Computed values

[r2SCAN+rVV10] single Mn atom adsorbed on clean InAs(110) (remark: a lower site may have been missed; the adatom is metastable, as it's lower once it enters or rearranges the surface): shortest distance to an As atom at the most stable adsorption site = 2.69 Å, adatom z coordinate at its ground-state site, with the clean surface's topmost atom at z = 0 = 0.13 Å, Bader charge at the preferred adsorption site = 0.77 e, absolute Hirshfeld spin moment of the adatom at its most stable site = 4.59 μB